Computed values

Formula  Space group  Method  Result
Ra4TiO6  C2/m  HSE06  calculated band gap 3.33 eV
Mn40Fe15B  P1  r2SCAN  modulus of rigidity 47 GPa; modulus of elasticity 118 GPa